Calculated properties

Calculations on Ti2PdAuAl2 in P-6m2 with DFT (r2SCAN) (remark: metallic, and in good metals electrons carry most of the heat) yield a B/G ratio of 2.26, a longitudinal elastic wave velocity (v_l) of 5.39 km/s, a shear-wave speed c_s of 2.85 km/s, a Debye velocity of 3.18 km/s, a Debye temp. of 376 K and a κ_ph,min of 0.97 W/(m K).